First-principles data

dried amorphous SiO2 surface exposing strained Si sites (free OH density 1.4 nm⁻²), reaction MoCl5 → MoCl4* + Cl* at a full inhibitor layer of (dimethylamino)trimethylsilane (bound by SiMe3(NMe2) → SiC3H9* + C2H6N*; 0.7 per nm²), 1.45 nm² cell; r2SCAN+rVV10 (remark: one patch of a glass that a learned potential made; the slab has a lower form); reacting Mo-O distance at the transition state 2.06 Å; reacting Cl-Si distance at the transition state 2.39 Å; reacting Mo-Cl distance at the transition state 2.49 Å; reacting O-Si distance at the transition state 2.11 Å
amorphous Al2O3 with 7.2 OH per nm², reaction Mo(CO)6 → Mo(CO)5* + CO at a full inhibitor layer of 2,2,6,6-tetramethyl-3,5-heptanedione (enol) (bound by Hthd + OH* → C11H19O2* + H2O; 1.8 per nm²), less one molecule per cell,, 1.11 nm² cell; r2SCAN+rVV10 (remark: one patch of a glass that a learned potential made; the slab has a lower form); reacting Mo-O distance at the transition state 2.67 Å; reacting Mo-C distance at the transition state 2.69 Å
amorphous Si3N4 with 4.3×10¹⁴ cm⁻² NH2 and 4.3×10¹⁴ cm⁻² NH, reaction [CHO2]* + MoCl5 → Cl* + [CHO2]MoCl4 at a full inhibitor layer of HCOOH (bound by HCOOH + NH2* → CHO2* + NH3; 4.3 per nm²), 1.16 nm² cell; r2SCAN+rVV10 (remark: one patch of a glass that a learned potential made; the slab has a lower form); reacting Mo-O distance at the transition state 2.11 Å; reacting Cl-Si distance at the transition state 2.38 Å; reacting Mo-Cl distance at the transition state 2.41 Å; reacting O-Si distance at the transition state 2.08 Å
amorphous HfO2 with 6.7 OH per 100 Å² of surface, reaction MoCl5 → MoCl4* + Cl* at a full inhibitor layer of bis(dimethylamino)dimethylsilane (bound by SiMe2(NMe2)2 + H* → SiC4H12N* + C2H7N; 1.7 per nm²), 1.19 nm² cell; r2SCAN+rVV10 (remark: an unconfirmed saddle; one patch of a glass that a learned potential made); reacting Mo-O distance at the transition state 2.70 Å; reacting Cl-Hf distance at the transition state 4.91 Å; reacting Mo-Cl distance at the transition state 2.26 Å; reacting O-Hf distance at the transition state 2.17 Å
TiN(100) (clean surface), reaction [C4H10O3P]* + Mo(cht)(CO)3 → [C4H10O3P]Mo(cht)(CO)2* + CO (Mo(cht)(CO)3 = tricarbonyl(cycloheptatriene)molybdenum) at a full inhibitor layer of butylphosphonic acid (bound by BuPO3H2 → PC4H10O3* + ½ H2; 5.6 per nm²), less one molecule per cell,, 1.78 nm² cell; r2SCAN+rVV10 (remark: a spectator ligand has slipped on or left its metal); reacting Mo-O distance at the transition state 2.32 Å; reacting Mo-C distance at the transition state 3.78 Å
bare Mo(110), reaction [C2H5O]* + Mo(NtBu)2(NMe2)2 → NMe2* + [C2H5O]Mo(NtBu)2(NMe2) (Mo(NtBu)2(NMe2)2 = bis(tert-butylimido)bis(dimethylamido)molybdenum) at a full inhibitor layer of ethanol (bound by EtOH → C2H5O* + ½ H2; 5.9 per nm²), less one molecule per cell,, 1.54 nm² cell; r2SCAN+rVV10 (remark: an unconfirmed saddle; the reference layer relaxed to a lower form); reacting Mo-O distance at the transition state (shorter of two) 2.03 Å; reacting Mo-O distance at the transition state (longer of two) 2.90 Å; reacting Mo-N distance at the transition state (shorter of two) 2.24 Å; reacting Mo-N distance at the transition state (longer of two) 2.88 Å
bare C54-TiSi2(001) slab, reaction MoO2Cl2 → MoOCl2* + O* at a full inhibitor layer of pyridine (bound by pyridine → C5H4N* + H*; 3.8 per nm²), 1.57 nm² cell; r2SCAN+rVV10 (remark: the slab has a lower form); reacting Mo-O distance at the transition state 2.21 Å; reacting Mo-Si distance at the transition state 2.39 Å; reacting O-Si distance at the transition state 1.74 Å
amorphous WO3 with 4.1 OH per nm² (a model of tungsten's native oxide), reaction [C2H3O2]* + MoO2Cl2 → Cl* + [C2H3O2]MoO2Cl at a full inhibitor layer of acetic acid (bound by AcOH + OH* → C2H3O2* + H2O; 3.4 per nm²), 1.46 nm² cell; r2SCAN+rVV10 (remark: one patch of a glass that a learned potential made); reacting Mo-O distance at the transition state 2.60 Å; reacting Cl-W distance at the transition state 3.32 Å; reacting Mo-Cl distance at the transition state 2.39 Å; reacting O-W distance at the transition state 2.08 Å
amorphous TiO2 with 4.1 OH per 100 Å² of surface, reaction MoCl5 → MoCl4* + Cl* at a full inhibitor layer of butylphosphonic acid (bound by BuPO3H2 + OH* → PC4H10O3* + H2O; 3.4 per nm²), 1.46 nm² cell; r2SCAN+rVV10 (remark: an unconfirmed saddle; one patch of a glass that a learned potential made); reacting Mo-O distance at the transition state 2.74 Å; reacting Cl-Ti distance at the transition state 3.86 Å; reacting Mo-Cl distance at the transition state 2.24 Å; reacting O-Ti distance at the transition state 2.65 Å
clean (110) facet of W, reaction [C5H7O2]* + Mo(MeCp)(CO)2(NO) → [C5H7O2]Mo(MeCp)(CO)(NO)* + CO (Mo(MeCp)(CO)2(NO) = dicarbonyl(methylcyclopentadienyl)(nitrosyl)molybdenum) at a full inhibitor layer of acetylacetone (enol) (bound by Hacac → C5H7O2* + ½ H2; 2.7 per nm²), 1.48 nm² cell; r2SCAN+rVV10 (remark: a spectator ligand has slipped on or left its metal; an unconfirmed saddle); reacting Mo-O distance at the transition state 2.21 Å; reacting Mo-C distance at the transition state 3.29 Å
clean (111) facet of Pt, reaction [C2H3O2]* + MoCl5 → Cl* + [C2H3O2]MoCl4* at a full inhibitor layer of acetic acid (bound by AcOH → C2H3O2* + ½ H2; 7.2 per nm²), less one molecule per cell,, 1.67 nm² cell; r2SCAN+rVV10; reacting Mo-O distance at the transition state 1.93 Å; reacting Mo-Cl distance at the transition state 2.42 Å; reacting Cl-Pt distance at the transition state 2.99 Å